Calculations on In4AlSb3P2 (space group Cm) (+0.5% biaxial strain in the (001) plane) with r2SCAN meta-GGA (remark: without LO-TO splitting) yield a highest zone-center phonon of 403 cm-1.